DFT results

Au1 Co1 Ni2 Si4 [Pm] by PBEsol -> mean distance between the gold site and the 10 closest atoms 2.611 Å